DFT results

formula; symmetry; system; functional; remark; result
1T-NbTe2; P-3m1; -; optPBE-vdW; -; density of states within about 0.4 eV of the Fermi energy 0.618 states/eV per atom
La2Au8InAg; P-4m2, tetragonal; superlattice with 2/2 periodicity; DFT (PBEsol); -; density of states within about 0.4 eV of the Fermi energy 0.426 states/eV per atom
TaTi; P4/nmm; 2 + 2 superlattice; r2SCAN meta-GGA; -; density of states within about 0.4 eV of the Fermi energy 1.617 states/eV per atom
Mn2CoSn; F-43m, cubic; -; DFT-LDA; doubtful; "density of states within about 0.4 eV of the Fermi energy 1.039 states/eV per atom; spin polarization P close to the Fermi level 46.16 %; maximum spin magnetic moment on a single atom 2.743 Bohr magnetons"
BaCuSi2; Cmcm, orthorhombic; -; DFT (PBEsol); -; density of states within about 0.4 eV of the Fermi energy 0.443 states/eV per atom
Ba3PtPd4Au4; P2, monoclinic; superlattice with 2/2 periodicity; r2SCAN meta-GGA; -; density of states within about 0.4 eV of the Fermi energy 0.292 states/eV per atom
CoCuF4; Cmmm, orthorhombic; superlattice with 1/1 periodicity; vdW-DF-cx; doubtful: the run may have ended in a false, metastable or unconverged electronic or spin state; "density of states within about 0.4 eV of the Fermi energy 0.945 states/eV per atom; spin polarization P close to the Fermi level -47.11 %; maximum spin magnetic moment on a single atom 2.716 Bohr magnetons"
NbPtSe3Te; P3m1, trigonal; -; LAK; -; density of states within about 0.4 eV of the Fermi energy 0.331 states/eV per atom
B8 AlP; -; -; r2SCAN meta-GGA; -; "density of states within about 0.4 eV of the Fermi energy 0.152 states/eV per atom; shear modulus (VRH average) 55.46 GPa; Hill-averaged Young's modulus 143.1 GPa; elastic tensor component C11 198.8 GPa; elastic tensor component C12 74.56 GPa; elastic tensor component C13 63.05 GPa"
CrFeNi8; P4/n, tetragonal; superlattice with 2/2 periodicity; MS0; -; "density of states within about 0.4 eV of the Fermi energy 0.848 states/eV per atom; spin polarization P close to the Fermi level -34.65 %; maximum spin magnetic moment on a single atom 3.089 Bohr magnetons"
IrRhSi2; Pmn21, orthorhombic; superlattice with 2/2 periodicity; SCAN; -; density of states within about 0.4 eV of the Fermi energy 0.307 states/eV per atom
V2MnAl; P42/mmc, tetragonal; -; v2-sregTM; -; density of states within about 0.4 eV of the Fermi energy 0.806 states/eV per atom
Zr4Mn3Rh; P4/mmm, tetragonal; -; DFT (PBEsol); -; "density of states within about 0.4 eV of the Fermi energy 0.950 states/eV per atom; spin polarization P close to the Fermi level -32.49 %; maximum spin magnetic moment on a single atom 1.008 Bohr magnetons"
Zr2Ti2Ag; Cmme; 2 + 2 superlattice; MVS; doubtful: the cells may differ in a second way, such as a distortion that only some of them made, so their differences needn't come from the stated change; density of states within about 0.4 eV of the Fermi energy 0.956 states/eV per atom
Pd2AgAl; P4/mmm; -; SG4; -; density of states within about 0.4 eV of the Fermi energy 0.298 states/eV per atom
LaAg2AlIn; I4mm, tetragonal; superlattice with 1/1 periodicity; r2SCAN meta-GGA; -; density of states within about 0.4 eV of the Fermi energy 0.566 states/eV per atom